According to r²SCAN+rVV10, a substitutional Li impurity at the Ge site in tantalum digermanide (P3₂12, #153) (substituted fraction x = 1/18) (remark: doubtful: it includes the strain energy of another functional's geometry) has a substitutional energy of 0.00 eV.